According to DFT-HSE06, an In atom occupying a Mg lattice site in cubic Au2YMg (space group Fm-3m, #225) (1 of 8 replaced) has a N(E) within ~0.4 eV of EF of 0.437 states/eV per atom.
According to DFT-PBEsol, a C atom occupying a B lattice site (3-fold site) in orthorhombic Fe2UB6 (space group Immm, #71) (1 of 18 replaced) has a substitution energy of 1.49 eV.
At the DFT-HSE06 level, the (100) surface of orthorhombic Cd4PbTe5 (space group Imm2, #44) (t_film = 9.2 Å) shows a mean nearest-neighbor separation of 2.834 Å, a geometric slab thickness excluding atomic radii of 7.551 Å and a separation of the closest pair of atoms of 2.784 Å.
According to DFT-r2SCAN, Cl substituting for Se in a sheet of PtTa2S4Se2 (1 in 10) has a substitution energy of -0.28 eV.
According to MACE-MPA-0 (machine-learned potential), a neutral Ge-on-Ga antisite (site 3 of 3) in tetragonal Ga4Zn3Sr2Ge (space group P-4m2, #115) (30-atom cell, μi = μi(pure element)) has a defect formation energy of 0.15 eV.
At the DFT-PBEsol level, monoclinic Zn2Y3Si4 (space group C2/m, #12) shows an elastic Debye temperature θD of 473.1 K.
According to WC, the (11-20) surface of hexagonal SnCsSb (space group P63mc, #186) (t_film = 6.7 Å) has a valence band maximum below the vacuum level of 2.55 eV.
According to DFT-r2SCAN, triclinic Sn4Pd2Ni (space group P1, #1) has a crystallographic density Dx of 8.987 g cm⁻³, a mean nearest-neighbor separation of 2.689 Å, an average distance from Ni to its 8 nearest neighbors of 2.730 Å and an average distance from Pd to its 8 nearest neighbors of 2.756 Å.